DFT results

thermal ALD of iridium films on Ir(111) from [Ir(acac)3] with consecutive O$_3$ and H$_2$ exposures, doses: 10 Pa for 2 s then 100 Pa for 10 s then 100 Pa for 10 s, with 5 s purges, acac: acetylacetonate | a mean-field microkinetic model on r2SCAN+rVV10//rev-vdW-DF2 (worse than guessing on published processes) (remark: this model missed its lab check; the model has no sink for the precursor's carbon, so any that stays limits growth) | low-temperature edge of the ALD window for temperatures scanned from 50 to 400 °C: 125 °C
thermal ALD of Ru on Ru(0001) from Ru(PhEt)(chd), then O2, then H2, doses: 10 Pa for 2 s then 100 Pa for 10 s then 100 Pa for 10 s, with 5 s purges, PhEt: ethylbenzene, chd: 1,3-cyclohexadiene | a mean-field microkinetic model on r2SCAN+rVV10//rev-vdW-DF2 (worse than guessing on published processes) (remark: this model missed its lab check; the model has no sink for the precursor's carbon, so any that stays limits growth) | low-temperature edge of the ALD window for temperatures scanned from 50 to 400 °C: 200 °C
thermal ALD of rhodium on Rh(111) with RhCp(CO)2 as the precursor and H$_2$ as the co-reactant, doses: 10 Pa for 2 s then 100 Pa for 10 s, with 5 s purges | a mean-field microkinetic model on r2SCAN+rVV10//rev-vdW-DF2 (worse than guessing on published processes) (remark: this model missed its lab check; the model has no sink for the precursor's carbon, so any that stays limits growth; the slab's lower magnetic state isn't used; the window has gaps) | low-temperature edge of the ALD window for temperatures scanned from 50 to 400 °C: 150 °C